AuAg [R-3m], (10-11) surface, 10.1 Å film | PBE | surface energy σ 0.8 J/m2
TaTiSi4 [F222], (110) surface plane, 8.3 Å film | SevenNet-l3i5 (machine-learned potential) | surface energy σ 2.3 J/m2